{"compound": "a-HfO2 with an OH site density of 6.7 sites/nm²", "system": "reaction Hf(NMe2)4 → HfC8H24N4(H)* (in which the surface's O-H bond parts, with what it took from the surface in brackets; Hf(NMe2)4 = tetrakis(dimethylamido)hafnium) at a full inhibitor layer of 3-hexyne (bound by hexyne + H* → C6H11*; 2.5 per nm²), less one molecule per cell,, 1.19 nm² of surface per supercell", "method": "r2SCAN+rVV10", "remark": "not checked against measurements; one patch of a glass that a learned potential made", "ΔE_rxn (separated reactants → adsorbed products) [eV]": -1.70}
{"compound": "surface reaction NH3* + F* ⟶ NH2* + HF* on the Co(0001) slab", "method": "RPBE//rev-vdW-DF2", "remark": "not checked against measurements", "reaction energy relative to isolated adsorbed species, without coadsorbate interactions [eV]": 0.66}
{"compound": "amorphous SiO2 with one OH group to six Si (modelled as Si36O75H6)", "system": "reaction Si-OH + HCl → Si-Cl + H2O of one molecule with one Si-OH bond, at one 1.62 Å bond picked for a low product, with the attacked Si bonded to 4 O, and the leaving O to 1 H and 1 Si at an angle of 124° to the bond", "method": "r2SCAN on r2SCAN+rVV10 geometries", "remark": "the same calculation in r2SCAN+rVV10 missed its lab check on reaction energies; the glass is a bond-switching model", "final-state energy relative to the free reactant molecule and pristine glass (by-product in the gas phase, negative if exoergic) [eV]": 0.21}
{"compound": "CH3C(CH)NC(CH3)(O)O(ads) → CH3C(CH)N(ads) + CH3C(O)O(ads) on Cu(111)", "method": "rev-vdW-DF2", "remark": "not checked against measurements", "reaction energy relative to isolated adsorbed species, without coadsorbate interactions [eV]": -0.70}
{"compound": "dissociation of adsorbed MoCl3 into adsorbed MoCl2 and Cl on Mo(111)", "method": "RPBE//rev-vdW-DF2", "remark": "this method puts whole depositions too far uphill", "reaction energy relative to isolated adsorbed species, without coadsorbate interactions [eV]": -0.14}
{"compound": "the reaction CH3F* → CH3* + F* on Si-terminated C49-TiSi2(021) (axes a < c < b)", "method": "r2SCAN+rVV10//rev-vdW-DF2", "remark": "not checked against measurements", "reaction energy relative to isolated adsorbed species, without coadsorbate interactions [eV]": -2.80}
{"compound": "formation of MoNCl2* and HCl* from Mo(HCl)NCl2* on the Mo/N-terminated (001) facet of β-phase Mo2N", "method": "r2SCAN+rVV10//rev-vdW-DF2", "remark": "this method puts whole depositions too far uphill; a bond is so stretched that an adsorbate may be little more than its pieces", "reaction energy relative to isolated adsorbed species, without coadsorbate interactions [eV]": 0.03}
{"compound": "bare cubic TaN(100), distorted", "system": "reaction MoF6 → MoF5* + F*, 1.54 nm² of surface per supercell", "method": "optB88-vdW//r2SCAN+rVV10", "remark": "not checked against measurements; its electronic state is in doubt; the ideal slab's distortion is peculiar to this cell", "ΔE_rxn (separated reactants → adsorbed products) [eV]": -7.47}